Computed values

ωB97X-D3(BJ) predicts that the post-reaction complex of the gas-phase protolysis HfH₂F₂ + H₂ → HfH₃F + HF (multiplicity = 1) has a Hf-F distance (bond that the reaction breaks) of 2.52 Å, a Hf-F Mayer bond order (bond that the reaction breaks) of 0.16, a H-H distance (bond that the reaction breaks) of 3.35 Å, a H-H Mayer bond order (bond that the reaction breaks) of 0.00, a Hf-H distance (bond that the reaction forms) of 1.85 Å and a Hf-H Mayer bond order (bond that the reaction forms) of 0.97.
ωB97X-D3(BJ) gives the transition state of the gas-phase ligand exchange HfF4 + BCl3 → HfClF3 + BCl2F (singlet path, step 1 of 2) a Hf-F distance (bond that the reaction breaks) of 1.97 Å, a Hf-F Mayer bond order (bond that the reaction breaks) of 0.75, a B-Cl distance (bond that the reaction breaks) of 1.82 Å, a B-Cl Mayer bond order (bond that the reaction breaks) of 1.05, a Hf-Cl distance (bond that the reaction forms) of 2.79 Å and a Hf-Cl Mayer bond order (bond that the reaction forms) of 0.28.
ωB97X-D3(BJ) predicts that the post-reaction complex of the gas-phase protolysis HfCl₃F + HCl → HfCl₄ + HF (multiplicity = 1) has a Hf-F distance (bond that the reaction breaks) of 2.46 Å, a Hf-F Mayer bond order (bond that the reaction breaks) of 0.21, a H-Cl distance (bond that the reaction breaks) of 2.30 Å, a H-Cl Mayer bond order (bond that the reaction breaks) of 0.07, a Hf-Cl distance (bond that the reaction forms) of 2.38 Å and a Hf-Cl Mayer bond order (bond that the reaction forms) of 0.98.
ωB97X-D3(BJ) gives the reaction of HfF₄ with PH₃ to form Hf(PH₂)F₃ and HF in the gas phase a Hf-F distance (reacting bond in the first reactant) of 1.90 Å, a Hf-F Mayer bond order (reacting bond in the first reactant) of 0.98, a Hirshfeld charge on the Hf in the first reactant of 1.07 e, a H-P distance (reacting bond in the second reactant) of 1.42 Å and a H-P Mayer bond order (reacting bond in the second reactant) of 0.98.